Calculated properties

Task: estimate the r²SCAN result for Sc3TaN4 in Cmmm.
Answer: distance between the nearest tantalum and nitrogen atoms 2.17 Å and distance between the nearest scandium and nitrogen atoms 2.22 Å

Q: What does HSE06 give for FeBiCa2O6 in C2/m, #12?
A: The largest absolute integrated magnetization in any Fe atomic sphere is 4.01 μB.

Task: estimate the r²SCAN result for IrRhNiNb in Pmmm, #47.
Answer: Bader partial charge averaged over Nb sites 1.52 e, Bader partial charge averaged over Ni sites -0.06 e, Bader partial charge averaged over Rh sites -0.54 e and Bader partial charge averaged over Ir sites -0.92 e

Q: What does r²SCAN give for Fr2MgFeC6N6 in Fm-3m, #225?
A: The EFG tensor eigenvalue V_zz for Fr is 0.00 ×10²¹ V/m², the EFG tensor eigenvalue V_zz for Mg is 0.00 ×10²¹ V/m², the EFG tensor eigenvalue V_zz for Fe is 0.00 ×10²¹ V/m², the EFG tensor eigenvalue V_zz for C is -6.28 ×10²¹ V/m², the η of the EFG at C is 0.00 and the EFG tensor eigenvalue V_zz for N is -6.07 ×10²¹ V/m².

Q: What does r2SCAN+rVV10 give for Al2Sr5Sb6 in Pbam, #55?
A: The distance between the nearest aluminum and antimony atoms is 2.69 Å, the d_NN(Sb–Sb) is 2.87 Å and the distance between the nearest strontium and antimony atoms is 3.29 Å.

Q: What does r2SCAN+rVV10 give for C11H19NO in P-1, #2?
A: The electron effective mass in a direction tilted 12 degrees from the a axis is 1.3 m0, the electron effective mass at 16° from the normal to the ac plane is 2.4 m0 and the m_e* (4° from c*) is 16 m0.

Q: What does r2SCAN+rVV10 give for URb5S5 in C2/m, #12?
A: The mean atomic volume is 33.6 Å³ per atom.

Q: What does HSE06 give for CdBaK2As2 in Pmc2_1, #26?
A: The calculated E_gap is 0.76 eV.

Task: estimate the r2SCAN+rVV10 shifted to the HSE06 gap result for AmFrCl6 in R-3m, #166.
Answer: calculated onset energy in excess of the band gap E_g 0.33 eV, absorption threshold for vertical transitions at α = 10 μm⁻¹ 2.07 eV, linear absorption coefficient (direct transitions, 589 nm) 13 per μm and ideal solar conversion efficiency of a 0.5 micron thick PV cell without phonon-assisted absorption 21.7 %

Task: estimate the r²SCAN result for YbSr4F10 in I4/mmm, #139.
Answer: calculated E_gap 0.00 eV

Q: What does r²SCAN give for Zr7P4 in C2/m, #12?
A: The number of 4d electrons per zirconium atom in filled states is 3.2, the barycentre of the filled part of the Zr 4d band referenced to the Fermi energy is -2.04 eV, the number of 3p electrons per phosphorus atom in filled states is 3.7 and the barycentre of the filled part of the P 3p band referenced to the Fermi energy is -3.90 eV.

Q: What does r2SCAN+rVV10 give for AlGeTe3 in Cmc2_1, #36?
A: The unsigned quadrupole coupling constant (QCC) of Ge is 5.35 MHz and the highest Ge NQR frequency is 0.855 MHz.